Calculated properties

When the reaction MoOCl3* + H2 → MoHCl3(OH)* on amorphous Ta2O5 with 4.7 OH per nm², carrying the product of O-H* + MoOCl4 → O-MoOCl3* + HCl (1.27 nm² cell) is calculated with optB88-vdW//r2SCAN+rVV10 (remark: not checked against measurements; one patch of a glass that a learned potential made; the precursor's own reaction is doubtful; the slab has a lower form), the activation energy Ea referenced to the adsorbed state is 2.00 eV, the ΔE‡ relative to the separated reactants is 1.90 eV and the energy change from isolated reactants to adsorbed products, surface annealed is 0.70 eV. We ran RPBE//r2SCAN+rVV10 on the reaction Hf(MeCp)2Me2 → HfC7H10* + C6H7* + CH3* (in which further bonds part too; Hf(MeCp)2Me2 = dimethylbis(methylcyclopentadienyl)hafnium) on bare Ru(0001) surface (surface cell area 1.57 nm²) (remark: r2SCAN+rVV10 missed its lab check on barriers; a higher saddle may lie on the way; a lower path may exist; other bonds change too; the adsorbed molecule has a nearly broken bond; the saddle may be that of another motion) and found that its activation energy Ea referenced to the adsorbed state is -0.03 eV. When the reaction Ru(EtCp)* + H2 → RuH(EtCp)* + H* (with that H on an atom that held the fragment) on O-Ru(EtCp)*-modified a-Al2O3 (7.2 OH per square nanometre), the chemisorbed product of O-H* + Ru(EtCp)(NC4H4) → O-Ru(EtCp)* + pyrrole (surface cell area 1.11 nm²) is calculated with HSE06-D3(BJ)//r2SCAN+rVV10 (remark: not checked against measurements; one patch of a glass that a learned potential made; the precursor's own reaction is doubtful; the reference surface relaxed to a lower form; the slab has a lower form), the activation energy Ea referenced to the adsorbed state is 1.05 eV, the ΔE‡ relative to the separated reactants is 0.77 eV and the E(adsorbed products) − E(separated reactants) is 0.65 eV. We ran rev-vdW-DF2//r2SCAN+rVV10 on the reaction C4H7O2* + H2 → nPrCOOH + H* at a full inhibitor layer of butanoic acid (bound by nPrCOOH + OH* → C4H7O2* + H2O; 0.7 per nm²) on methylated amorphous SiO2 as a model for SiOCH, with 2.8 Si–CH3 nm⁻² and 1.4 OH nm⁻² (surface cell area 1.45 nm²) (remark: r2SCAN+rVV10 missed its lab check on layers' densities and losses; one patch of a glass that a learned potential made; the slab may have a lower form) and found that its activation energy Ea referenced to the adsorbed state is 1.48 eV, its ΔE‡ relative to the separated reactants is 1.37 eV, its E(adsorbed products) − E(separated reactants) is 0.53 eV, its E(separated products) − E(separated reactants) is 1.07 eV and its energy required to desorb the gaseous product is 0.54 eV.